Relaxed structures from a DFT study of Al(N(CH3)2)I2 adsorbed on Al/Cu-terminated θ-CuAl2(101)

They can include metastable forms and reference structures, such as a clean host or a free molecule. Learned potentials proposed many of the starting structures, and made any amorphous part.

A slab (Al49C2Cu24H6I2N), relaxed in rev-vdW-DF2 with the first 30 atoms held:
84
Lattice="12.0884 0 0 -3.0221 11.6434 0 0 0 22.5" pbc="T T F"
Al 3.979 2.763 6
Al 10.023 2.763 6
Al 0.957 6.644 6
Al 7.001 6.644 6
Al -2.065 10.525 6
Al 3.979 10.525 6
Cu 0 1.254 6.348
Cu 6.044 1.254 6.348
Cu 3.022 5.135 6.348
Cu 9.066 5.135 6.348
Cu 0 9.016 6.348
Cu 6.044 9.016 6.348
Al 0.957 3.626 6.696
Al 7.001 3.626 6.696
Al 3.979 7.507 6.696
Al 10.023 7.507 6.696
Al 0.957 11.388 6.696
Al 7.001 11.388 6.696
Al 2.065 1.235 7.896
Al 8.11 1.235 7.896
Al -0.957 5.116 7.896
Al 5.088 5.116 7.896
Al 2.065 8.997 7.896
Al 8.11 8.997 7.896
Cu 3.022 3.607 8.244
Cu 9.066 3.607 8.244
Cu 0 7.488 8.244
Cu 6.044 7.488 8.244
Cu 3.022 11.369 8.244
Cu 9.066 11.369 8.244
Al 5.061 2.074 8.575
Al 11.111 2.08 8.589
Al 2.042 5.955 8.591
Al 8.067 5.955 8.592
Al -0.978 9.842 8.589
Al 5.085 9.862 8.58
Al 7.02 3.544 9.714
Al 10.014 7.443 9.74
Al 3.974 7.484 9.702
Al 0.966 11.34 9.743
Al 0.97 3.553 9.759
Al 7.023 11.328 9.763
Cu 9.057 2.031 10.148
Cu 3.004 9.829 10.113
Cu 9.057 9.8 10.146
Cu 3.005 2.028 10.157
Cu -0.029 5.925 10.156
Cu 6.006 5.944 10.203
Al 0.969 0.477 10.511
Al 7.016 0.483 10.512
Al 3.985 4.334 10.523
Al 10.034 4.362 10.513
Al 0.942 8.282 10.468
Al 7.005 8.268 10.512
Al 1.993 5.898 11.605
Al 8.095 5.87 11.622
Al 5.048 1.954 11.651
Al 11.082 1.979 11.662
Al -1.014 9.742 11.681
Al 5.028 9.753 11.664
Cu 6.104 4.242 11.947
Cu 3.027 8.227 11.926
Cu 3.049 0.399 12.045
Cu 9.089 0.407 12.038
Cu 0.018 4.291 12.022
Cu 9.084 8.179 12.031
Al 4.621 6.385 12.301
Al 7.713 10.272 12.347
Al 1.641 2.479 12.351
Al 7.721 2.485 12.354
Al -1.316 6.442 12.357
Al 1.663 10.25 12.35
H 6.285 7.901 14.227
N 4.661 6.51 14.28
Al 3.253 7.939 14.273
H 3.362 4.85 14.618
H 6.753 6.21 14.577
H 5.106 4.491 14.803
C 5.986 6.984 14.759
C 4.32 5.245 14.983
I 1.032 6.948 15.184
I 4.008 9.939 15.681
H 5.95 7.207 15.837
H 4.235 5.421 16.068

A slab (Al49C2Cu24H6I2N), relaxed in rev-vdW-DF2 with the first 30 atoms held:
84
Lattice="12.0884 0 0 -3.0221 11.6434 0 0 0 22.5" pbc="T T F"
Al 3.979 2.763 6
Al 10.023 2.763 6
Al 0.957 6.644 6
Al 7.001 6.644 6
Al -2.065 10.525 6
Al 3.979 10.525 6
Cu 0 1.254 6.348
Cu 6.044 1.254 6.348
Cu 3.022 5.135 6.348
Cu 9.066 5.135 6.348
Cu 0 9.016 6.348
Cu 6.044 9.016 6.348
Al 0.957 3.626 6.696
Al 7.001 3.626 6.696
Al 3.979 7.507 6.696
Al 10.023 7.507 6.696
Al 0.957 11.388 6.696
Al 7.001 11.388 6.696
Al 2.065 1.235 7.896
Al 8.11 1.235 7.896
Al -0.957 5.116 7.896
Al 5.088 5.116 7.896
Al 2.065 8.997 7.896
Al 8.11 8.997 7.896
Cu 3.022 3.607 8.244
Cu 9.066 3.607 8.244
Cu 0 7.488 8.244
Cu 6.044 7.488 8.244
Cu 3.022 11.369 8.244
Cu 9.066 11.369 8.244
Al 5.066 2.079 8.589
Al 11.129 2.1 8.58
Al 2.044 5.962 8.589
Al 8.083 5.955 8.575
Al -0.999 9.836 8.592
Al 5.064 9.836 8.59
Al 7.01 3.578 9.743
Al 10.042 7.425 9.715
Al 0.948 11.324 9.74
Al 6.996 11.366 9.702
Al 0.979 3.566 9.764
Al 3.992 7.434 9.76
Cu 3.012 2.037 10.146
Cu 9.048 2.067 10.113
Cu -0.009 5.912 10.148
Cu 6.027 5.909 10.157
Cu 2.992 9.806 10.156
Cu 9.029 9.825 10.203
Al 0.961 0.505 10.512
Al 6.986 0.52 10.467
Al 3.991 4.358 10.511
Al 10.038 4.364 10.512
Al 0.967 8.243 10.513
Al 7.007 8.215 10.523
Al -0.971 9.752 11.622
Al 5.015 9.779 11.603
Al 5.03 1.98 11.681
Al 11.071 1.99 11.665
Al 8.07 5.836 11.651
Al 2.016 5.861 11.662
Cu 9.071 0.465 11.925
Cu 9.126 8.123 11.947
Cu 3.039 0.416 12.031
Cu 0.024 4.288 12.038
Cu 6.071 4.28 12.045
Cu 3.041 8.173 12.022
Al 1.668 2.508 12.348
Al 7.643 10.266 12.3
Al 7.707 2.488 12.35
Al -1.345 6.366 12.354
Al 4.662 6.36 12.351
Al 1.707 10.324 12.358
H 0.248 0.123 14.233
Al 9.302 0.182 14.272
N 7.679 10.388 14.279
H 6.366 8.738 14.613
H -2.321 10.072 14.583
H 8.107 8.365 14.798
C 9.007 10.852 14.763
C 7.327 9.125 14.979
I 4.054 10.854 15.191
I 10.075 2.183 15.668
H 8.969 11.074 15.841
H 7.243 9.299 16.064

A slab (Al49C2Cu24H6I2N), relaxed in rev-vdW-DF2 with the first 30 atoms held:
84
Lattice="12.0884 0 0 -3.0221 11.6434 0 0 0 22.5" pbc="T T F"
Al 3.979 2.763 6
Al 10.023 2.763 6
Al 0.957 6.644 6
Al 7.001 6.644 6
Al -2.065 10.525 6
Al 3.979 10.525 6
Cu 0 1.254 6.348
Cu 6.044 1.254 6.348
Cu 3.022 5.135 6.348
Cu 9.066 5.135 6.348
Cu 0 9.016 6.348
Cu 6.044 9.016 6.348
Al 0.957 3.626 6.696
Al 7.001 3.626 6.696
Al 3.979 7.507 6.696
Al 10.023 7.507 6.696
Al 0.957 11.388 6.696
Al 7.001 11.388 6.696
Al 2.065 1.235 7.896
Al 8.11 1.235 7.896
Al -0.957 5.116 7.896
Al 5.088 5.116 7.896
Al 2.065 8.997 7.896
Al 8.11 8.997 7.896
Cu 3.022 3.607 8.244
Cu 9.066 3.607 8.244
Cu 0 7.488 8.244
Cu 6.044 7.488 8.244
Cu 3.022 11.369 8.244
Cu 9.066 11.369 8.244
Al 5.08 2.089 8.591
Al 11.11 2.075 8.585
Al 2.035 5.957 8.568
Al 8.104 5.951 8.587
Al -0.956 9.85 8.617
Al 5.061 9.85 8.589
Al 0.971 3.562 9.73
Al 3.98 7.445 9.727
Al 10.01 7.468 9.717
Al 7.025 3.554 9.771
Al 7.01 11.328 9.759
Al 0.977 11.363 9.755
Cu 3.006 2.045 10.13
Cu 9.062 2.043 10.148
Cu 6.061 5.911 10.126
Cu 9.047 9.816 10.14
Cu -0.024 5.941 10.177
Cu 2.983 9.827 10.182
Al 0.952 0.514 10.492
Al 7.008 0.506 10.514
Al 4.036 4.333 10.503
Al 10.021 4.39 10.537
Al 0.947 8.267 10.502
Al 7.023 8.252 10.498
Al 2.07 5.845 11.545
Al 5.051 9.745 11.614
Al 5.029 1.979 11.683
Al 11.079 1.989 11.673
Al 8.098 5.902 11.688
Al -1.037 9.773 11.67
Cu 3.027 0.433 11.994
Cu 9.084 0.415 12.035
Cu 0.035 4.286 11.987
Cu 6.089 4.309 12.041
Cu 3.065 8.145 11.965
Cu 9.069 8.205 12.023
Al 1.672 2.507 12.346
Al 4.761 6.426 12.307
Al -1.241 6.584 12.316
Al 7.715 2.509 12.351
Al 1.586 10.246 12.419
Al 7.704 10.274 12.361
Al 2.424 8.165 14.248
H 3.892 10.685 14.248
N 1.851 10.048 14.398
H 5.754 0.333 14.676
I 0.215 6.704 14.837
C 2.984 10.913 14.83
H -0.204 9.786 14.902
H 0.411 11.449 15.106
C 0.662 10.381 15.22
H 3.208 10.746 15.896
I 4.02 7.543 16.135
H 0.865 10.172 16.284

A slab (Al49C2Cu24H6I2N), relaxed in rev-vdW-DF2 with the first 30 atoms held:
84
Lattice="12.0884 0 0 -3.0221 11.6434 0 0 0 22.5" pbc="T T F"
Al 3.979 2.763 6
Al 10.023 2.763 6
Al 0.957 6.644 6
Al 7.001 6.644 6
Al -2.065 10.525 6
Al 3.979 10.525 6
Cu 0 1.254 6.348
Cu 6.044 1.254 6.348
Cu 3.022 5.135 6.348
Cu 9.066 5.135 6.348
Cu 0 9.016 6.348
Cu 6.044 9.016 6.348
Al 0.957 3.626 6.696
Al 7.001 3.626 6.696
Al 3.979 7.507 6.696
Al 10.023 7.507 6.696
Al 0.957 11.388 6.696
Al 7.001 11.388 6.696
Al 2.065 1.235 7.896
Al 8.11 1.235 7.896
Al -0.957 5.116 7.896
Al 5.088 5.116 7.896
Al 2.065 8.997 7.896
Al 8.11 8.997 7.896
Cu 3.022 3.607 8.244
Cu 9.066 3.607 8.244
Cu 0 7.488 8.244
Cu 6.044 7.488 8.244
Cu 3.022 11.369 8.244
Cu 9.066 11.369 8.244
Al 5.085 2.099 8.58
Al 11.11 2.079 8.589
Al 2.039 5.955 8.575
Al 8.089 5.961 8.589
Al -0.98 9.836 8.59
Al 5.045 9.836 8.592
Al 0.966 3.577 9.743
Al 3.998 7.425 9.714
Al 6.992 11.324 9.74
Al 0.952 11.365 9.702
Al 7.024 3.565 9.764
Al 10.036 7.434 9.76
Cu 9.056 2.037 10.146
Cu 3.004 2.066 10.113
Cu 6.035 5.912 10.148
Cu -0.017 5.909 10.157
Cu 2.984 9.825 10.203
Cu 9.037 9.805 10.155
Al 0.942 0.52 10.468
Al 7.005 0.505 10.512
Al 3.994 4.363 10.512
Al 10.035 4.358 10.511
Al 0.963 8.215 10.523
Al 7.011 8.242 10.513
Al -1.029 9.779 11.603
Al 5.073 9.751 11.622
Al 5.027 1.99 11.666
Al 11.074 1.98 11.681
Al 2.026 5.835 11.651
Al 8.06 5.861 11.662
Cu 3.026 0.464 11.926
Cu 3.082 8.122 11.947
Cu 9.084 0.416 12.032
Cu 0.027 4.28 12.045
Cu 6.068 4.288 12.038
Cu 9.085 8.173 12.022
Al 7.712 2.508 12.348
Al 1.598 10.265 12.301
Al 1.663 2.488 12.351
Al -1.381 6.361 12.351
Al 4.699 6.366 12.354
Al 7.749 10.322 12.357
H 6.29 0.125 14.234
Al 3.256 0.179 14.273
N 1.635 10.387 14.28
H 0.324 8.735 14.614
H 3.724 10.075 14.583
H 2.066 8.364 14.799
C 2.962 10.852 14.763
C 1.285 9.123 14.98
I -1.99 10.851 15.195
I 4.027 2.184 15.665
H 2.925 11.074 15.841
H 1.201 9.297 16.065

A slab (Al49C2Cu24H6I2N), relaxed in rev-vdW-DF2 with the first 30 atoms held:
84
Lattice="12.0884 0 0 -3.0221 11.6434 0 0 0 22.5" pbc="T T F"
Al 3.979 2.763 6
Al 10.023 2.763 6
Al 0.957 6.644 6
Al 7.001 6.644 6
Al -2.065 10.525 6
Al 3.979 10.525 6
Cu 0 1.254 6.348
Cu 6.044 1.254 6.348
Cu 3.022 5.135 6.348
Cu 9.066 5.135 6.348
Cu 0 9.016 6.348
Cu 6.044 9.016 6.348
Al 0.957 3.626 6.696
Al 7.001 3.626 6.696
Al 3.979 7.507 6.696
Al 10.023 7.507 6.696
Al 0.957 11.388 6.696
Al 7.001 11.388 6.696
Al 2.065 1.235 7.896
Al 8.11 1.235 7.896
Al -0.957 5.116 7.896
Al 5.088 5.116 7.896
Al 2.065 8.997 7.896
Al 8.11 8.997 7.896
Cu 3.022 3.607 8.244
Cu 9.066 3.607 8.244
Cu 0 7.488 8.244
Cu 6.044 7.488 8.244
Cu 3.022 11.369 8.244
Cu 9.066 11.369 8.244
Al 5.046 2.074 8.592
Al 11.108 2.074 8.59
Al 2.063 5.981 8.58
Al 8.088 5.961 8.589
Al -0.983 9.836 8.574
Al 5.066 9.843 8.589
Al 0.951 3.603 9.702
Al 6.992 3.562 9.74
Al 10.033 7.459 9.743
Al 0.975 11.306 9.714
Al 4.002 7.447 9.764
Al 7.013 11.315 9.76
Cu -0.018 5.948 10.113
Cu 6.034 5.918 10.146
Cu 3.013 9.793 10.148
Cu 9.036 2.043 10.156
Cu 2.984 2.063 10.203
Cu 9.049 9.79 10.157
Al 0.963 0.453 10.522
Al 7.011 0.48 10.513
Al 3.983 4.387 10.512
Al 10.008 4.4 10.468
Al 0.972 8.244 10.512
Al 7.013 8.238 10.511
Al 5.073 1.99 11.62
Al 11.059 2.017 11.603
Al 2.005 5.871 11.666
Al 8.051 5.86 11.682
Al -0.996 9.717 11.65
Al 5.038 9.741 11.662
Cu 3.082 0.361 11.947
Cu 0.006 4.346 11.926
Cu 9.085 0.411 12.023
Cu 6.061 4.297 12.032
Cu 3.046 8.169 12.039
Cu 9.093 8.161 12.045
Al 1.597 2.501 12.302
Al -1.359 6.368 12.35
Al 4.69 6.388 12.349
Al 7.748 2.559 12.357
Al 1.676 10.247 12.354
Al 7.684 10.24 12.351
H 3.276 3.986 14.239
N 1.629 2.619 14.281
Al 0.238 4.064 14.271
H 0.306 0.976 14.607
H 3.714 2.286 14.588
H 2.044 0.593 14.8
C 2.96 3.072 14.767
C 1.268 1.357 14.978
I 10.092 3.103 15.184
I 1.02 6.055 15.676
H 2.922 3.294 15.846
H 1.182 1.53 16.063
